orthorhombic Sb4S3Se3 in Pmc21, 2D sheet, 2 layers by revPBE+D3 (remark: doubtful) → electron affinity 3.94 eV
InP, As_P center, 1 in 16 by PBE → lattice constant a 5.972 Å, mean distance from the doped site to its 4 nearest neighbours 2.651 Å, change in volume per atom 0.696 %